Simulation summary

At the PBE0-D3(BJ)/SMD//B3LYP-D4 level, the aqueous cleavage of the Al-As bond of AlCl2(H2O)-AsH2 (a cluster model of AlAs) by acid hydrolysis with H3O⁺ (3 further explicit waters, etchant at 1 mol/L, hydrolysis) (remark: this method missed its lab check; the change with temperature is unreliable; the metal has fewer neighbors than in many solids, so may react far more easily than its film; the metal may hold too few waters; ωB97M-V's barriers on metals are below measured ones) shows a log10 of the Eyring rate per bond in s⁻¹ (80 °C, 1 mol/L of etchant) of 7.0 and a log10 of the Eyring rate per bond in s⁻¹ (160 °C, 1 mol/L of etchant) of 6.2.
At the RPBE//rev-vdW-DF2 level, the reaction Co(CH3C(O)CHC(CH2)O)* → Co* + CH3C(O)CHC(CH2)O* on Al/Co-terminated CoAl(110) (remark: this method puts whole depositions too far uphill; may include the slab's own magnetism; the program warned about an electronic state) shows a reaction energy (each species adsorbed separately) of 0.47 eV.